First-principles data

Os₂SSb₂Te (P-1), -3.6% [010] uniaxial strain, lateral dimensions fixed
functional: HSE06 hybrid DFT
calculated bandgap energy: 1.30 eV

Rh3Ni3Cu (Cm)
functional: HSE06 hybrid DFT
calculated bandgap energy: 0.00 eV

Mg₂SSe₄Zn₃ (R3m)
functional: DFT (PBEsol)
calculated bandgap energy: 1.60 eV

platinum monosulfide (PtS) (P6₃mc)
functional: SOGGA
remark: doubtful: it relaxed to a cell whose proportions differ from the given one's by over 8%
calculated bandgap energy: 0.00 eV
experimental value: PtS (P42/mmc): band gap = 0.64 eV (thermal gap)

AlBN2 (P3m1), +1.5% biaxial strain in the (0001) plane, other dimensions held
functional: DFT-LDA
calculated bandgap energy: 4.26 eV

BaCuPTe₄ (I-4)
functional: LAK
calculated bandgap energy: 0.39 eV

C₇H₆N₄Se (P-1)
functional: DD-RSH-CAM
calculated bandgap energy: 4.30 eV

eta-AuSn4 (Ccce), +3% uniaxial strain along [010]
functional: DFT-LDA
calculated bandgap energy: 0.00 eV

CdMg₂S₄Sn (C2/m)
functional: DFT (PBEsol)
calculated bandgap energy: 0.62 eV

CuF₆KNaRb (F-43m)
functional: SOGGA
calculated bandgap energy: 0.95 eV

CH₄P₂Te (P2₁2₁2), external pressure of 0.5 GPa
functional: r2SCAN+D4
calculated bandgap energy: 0.48 eV

Ti2VRuN4 (P-6m2), on the lattice of Ti2ZrRuN4
functional: DFT (PBEsol)
calculated bandgap energy: 0.00 eV

scandium tantalate (ScTaO₄) (P2₁), strained +1.5% in shear between [100] and [010]
functional: DFT (PBEsol)
calculated bandgap energy: 3.16 eV

C₄HfSi₃ (P-43m), Imm2 chemical order, 50% hetero-pairs
functional: r2SCAN+rVV10
calculated bandgap energy: 1.74 eV

YGeTaO6 (P-31m)
functional: DD-PBE0
calculated bandgap energy: 5.00 eV

manganese chloride (MnCl₂) (Cmc2₁)
functional: HISS
calculated bandgap energy: 6.02 eV